First-principles data

At the DFT (PBEsol) level, a neutral V_S center in barium monosulfide (BaS) (R-3m) (biaxially strained by +0.8% in the (111) plane, cell of 32 atoms) (remark: doubtful: the moment doesn't fit the electron count, so bands are partly filled on this k-mesh) shows a net spin magnetic moment per cell of 0.750 Bohr magnetons and a maximum local spin moment of 0.015 Bohr magnetons.